Ni2TeSe3S3 (P31m), 1 + 1 superlattice / LDA / density of states within about 0.4 eV of the Fermi level 0.545 states/eV per atom
Sr2La2CoRh (Amm2, no. 38), superlattice, 1/1 stacking / optB86b-vdW / density of states within about 0.4 eV of the Fermi level 1.023 states/eV per atom
BaPdRuSiGe (C222, no. 21), superlattice, 2/2 stacking / r2SCAN / density of states within about 0.4 eV of the Fermi level 0.335 states/eV per atom
Pd6SeS (Amm2, no. 38), superlattice, 1/1 stacking / LDA / density of states within about 0.4 eV of the Fermi level 0.578 states/eV per atom
CoNiGa2 (P4/mmm, no. 123), superlattice, 2/2 stacking / r2SCAN / density of states within about 0.4 eV of the Fermi level 0.496 states/eV per atom
ZrMoMgC (P6_3mc, no. 186) / LDA / density of states within about 0.4 eV of the Fermi level 0.726 states/eV per atom
La2MgPb (Fm-3m, no. 225) / AM05 (remark: doubtful: the average over energy may be far from the value at the Fermi level itself, and can even change the other way) / density of states within about 0.4 eV of the Fermi level 0.887 states/eV per atom
Pd3S (Cmcm, no. 63) / HISS / density of states within about 0.4 eV of the Fermi level 0.258 states/eV per atom
Au2Ga (Pnma, no. 62) / HSE06 / density of states within about 0.4 eV of the Fermi level 0.206 states/eV per atom
AgAu (P4/nmm, no. 129), superlattice, 4/4 stacking / PBEsol+D3 / density of states within about 0.4 eV of the Fermi level 0.271 states/eV per atom
HfTiGe (P4/mbm), 1 + 1 superlattice / PBEsol (remark: doubtful: the average over energy may be far from the value at the Fermi level itself, and can even change the other way) / density of states within about 0.4 eV of the Fermi level 0.567 states/eV per atom
Hf2Zr2FeCoNi2 (Amm2, no. 38), superlattice, 2/2 stacking / r2SCAN / density of states within about 0.4 eV of the Fermi level 0.798 states/eV per atom
SrRhNiBiSb (Pma2, no. 28), superlattice, 2/2 stacking / r2SCAN / density of states within about 0.4 eV of the Fermi level 0.588 states/eV per atom
TiPdAu (Cmme), 2 + 2 superlattice / vdW-DF-cx / density of states within about 0.4 eV of the Fermi level 0.520 states/eV per atom
Cu2AuGaSe4 (I-42m, no. 121) / r2SCAN / density of states within about 0.4 eV of the Fermi level 0.555 states/eV per atom
VZnAlGa (I-4m2), 1 + 1 superlattice / MS-PBEl / density of states within about 0.4 eV of the Fermi level 0.560 states/eV per atom